DFT results

| Formula | Case | Functional | Remark | Result |
|---|---|---|---|---|
| an isolated pair of neutral He and Rh atoms | lowest electronic state found, head-on collision, by centre-of-mass energy | scalar-relativistic r2SCAN | not checked against measurements | distance of closest approach at 1000 eV 0.2701 angstrom; distance of closest approach at 3000 eV 0.1519 angstrom |
| free pair of neutral technetium and tantalum atoms | head-on impact, CM-frame energies, lowest electronic state obtained | scalar-relativistic LDA | not checked against measurements; lacks spin-orbit coupling, which matters here | distance of closest approach at 1 eV 1.554 angstrom; distance of closest approach at 3 eV 1.527 angstrom; distance of closest approach at 10 eV 1.453 angstrom; distance of closest approach at 30 eV 1.327 angstrom; distance of closest approach at 100 eV 1.132 angstrom |
| an isolated pair of neutral B and Tl atoms | lowest electronic state found, head-on collision, by centre-of-mass energy | scalar-relativistic Hartree-Fock | not checked against measurements; lacks spin-orbit coupling, which matters here | distance of closest approach at 1 eV 1.819 angstrom; distance of closest approach at 3 eV 1.665 angstrom; distance of closest approach at 10 eV 1.415 angstrom; distance of closest approach at 30 eV 1.147 angstrom; distance of closest approach at 100 eV 0.869 angstrom |
| free pair of neutral barium and platinum atoms | head-on impact, CM-frame energies, lowest electronic state obtained | scalar-relativistic LDA | not checked against measurements; lacks spin-orbit coupling, which matters here | distance of closest approach at 1 eV 1.816 angstrom; distance of closest approach at 3 eV 1.768 angstrom; distance of closest approach at 10 eV 1.657 angstrom; distance of closest approach at 30 eV 1.488 angstrom; distance of closest approach at 100 eV 1.251 angstrom |
| free pair of neutral arsenic and thallium atoms | head-on impact, CM-frame energies, lowest electronic state obtained | scalar-relativistic MP2 | not checked against measurements | distance of closest approach at 300 eV 0.939 angstrom |
| free pair of neutral neon and chromium atoms | head-on impact, CM-frame energies, lowest electronic state obtained | scalar-relativistic PBE0 | not checked against measurements | distance of closest approach at 1000 eV 0.4019 angstrom; distance of closest approach at 3000 eV 0.2506 angstrom |
| free pair of neutral hydrogen and nickel atoms | head-on impact, CM-frame energies, lowest electronic state obtained | scalar-relativistic r2SCAN | not checked against measurements | distance of closest approach at 1000 eV 0.1566 angstrom; distance of closest approach at 3000 eV 0.0781 angstrom |
| free pair of neutral cadmium and tin atoms | head-on impact, CM-frame energies, lowest electronic state obtained | scalar-relativistic ωB97M-V | not checked against measurements | distance of closest approach at 1 eV 2.215 angstrom; distance of closest approach at 3 eV 2.035 angstrom; distance of closest approach at 10 eV 1.776 angstrom; distance of closest approach at 30 eV 1.517 angstrom; distance of closest approach at 100 eV 1.237 angstrom; distance of closest approach at 300 eV 0.981 angstrom |
| free pair of neutral strontium and indium atoms | head-on impact, CM-frame energies, lowest electronic state obtained | scalar-relativistic PBE0 | not checked against measurements | distance of closest approach at 1 eV 2.459 angstrom; distance of closest approach at 3 eV 2.208 angstrom; distance of closest approach at 10 eV 1.862 angstrom; distance of closest approach at 30 eV 1.535 angstrom; distance of closest approach at 100 eV 1.199 angstrom; distance of closest approach at 300 eV 0.933 angstrom |
| an isolated pair of neutral Li and Ir atoms | lowest electronic state found, head-on collision, by centre-of-mass energy | scalar-relativistic MP2 | not checked against measurements | distance of closest approach at 300 eV 0.534 angstrom; distance of closest approach at 1000 eV 0.3526 angstrom; distance of closest approach at 3000 eV 0.2213 angstrom |
| free pair of neutral bromine and tin atoms | head-on impact, CM-frame energies, lowest electronic state obtained | scalar-relativistic LDA | not checked against measurements | distance of closest approach at 1000 eV 0.671 angstrom; distance of closest approach at 3000 eV 0.4734 angstrom |
| free pair of neutral beryllium and aluminum atoms | head-on impact, CM-frame energies, lowest electronic state obtained | scalar-relativistic r2SCAN | not checked against measurements | distance of closest approach at 1000 eV 0.2298 angstrom; distance of closest approach at 3000 eV 0.1223 angstrom |
| free pair of neutral zirconium and xenon atoms | head-on impact, CM-frame energies, lowest electronic state obtained | scalar-relativistic CCSD(T) | not checked against measurements | distance of closest approach at 1 eV 2.576 angstrom; distance of closest approach at 3 eV 2.276 angstrom; distance of closest approach at 10 eV 1.939 angstrom; distance of closest approach at 30 eV 1.624 angstrom; distance of closest approach at 100 eV 1.282 angstrom; distance of closest approach at 300 eV 0.980 angstrom |
| free pair of neutral scandium and silver atoms | head-on impact, CM-frame energies, lowest electronic state obtained | scalar-relativistic ωB97M-V | not checked against measurements | distance of closest approach at 1000 eV 0.596 angstrom; distance of closest approach at 3000 eV 0.4079 angstrom |
| free pair of neutral chlorine and titanium atoms | head-on impact, CM-frame energies, lowest electronic state obtained | scalar-relativistic ωB97M-V | not checked against measurements | distance of closest approach at 1000 eV 0.466 angstrom; distance of closest approach at 3000 eV 0.3046 angstrom |
| free pair of neutral carbon and platinum atoms | head-on impact, CM-frame energies, lowest electronic state obtained | scalar-relativistic LDA | not checked against measurements | distance of closest approach at 300 eV 0.649 angstrom; distance of closest approach at 1000 eV 0.4476 angstrom; distance of closest approach at 3000 eV 0.2984 angstrom |
| an isolated pair of neutral K and Co atoms | lowest electronic state found, head-on collision, by centre-of-mass energy | scalar-relativistic ωB97M-V | not checked against measurements | distance of closest approach at 1000 eV 0.4971 angstrom; distance of closest approach at 3000 eV 0.3317 angstrom |
| free pair of neutral bromine and ruthenium atoms | head-on impact, CM-frame energies, lowest electronic state obtained | scalar-relativistic ωB97M-V | not checked against measurements | distance of closest approach at 1000 eV 0.639 angstrom; distance of closest approach at 3000 eV 0.4607 angstrom |
| an isolated pair of neutral Zr and Au atoms | lowest electronic state found, head-on collision, by centre-of-mass energy | scalar-relativistic ωB97M-V | not checked against measurements | distance of closest approach at 1 eV 1.993 angstrom; distance of closest approach at 3 eV 1.892 angstrom; distance of closest approach at 10 eV 1.697 angstrom; distance of closest approach at 30 eV 1.467 angstrom; distance of closest approach at 100 eV 1.200 angstrom; distance of closest approach at 300 eV 0.965 angstrom |
| an isolated pair of neutral Li and Cr atoms | lowest electronic state found, head-on collision, by centre-of-mass energy | scalar-relativistic PBE0 | not checked against measurements | distance of closest approach at 1000 eV 0.2572 angstrom; distance of closest approach at 3000 eV 0.1443 angstrom |
| an isolated pair of neutral O and Te atoms | lowest electronic state found, head-on collision, by centre-of-mass energy | scalar-relativistic r2SCAN | not checked against measurements | distance of closest approach at 1000 eV 0.4726 angstrom; distance of closest approach at 3000 eV 0.3052 angstrom |
| free pair of neutral hydrogen and silicon atoms | head-on impact, CM-frame energies, lowest electronic state obtained | scalar-relativistic LDA | not checked against measurements | distance of closest approach at 1000 eV 0.1094 angstrom |
| an isolated pair of neutral S and Nb atoms | lowest electronic state found, head-on collision, by centre-of-mass energy | scalar-relativistic r2SCAN | not checked against measurements | distance of closest approach at 1000 eV 0.535 angstrom; distance of closest approach at 3000 eV 0.3637 angstrom |
| free pair of neutral oxygen and iodine atoms | head-on impact, CM-frame energies, lowest electronic state obtained | scalar-relativistic CCSD(T) | not checked against measurements | distance of closest approach at 1000 eV 0.4747 angstrom; distance of closest approach at 3000 eV 0.3074 angstrom |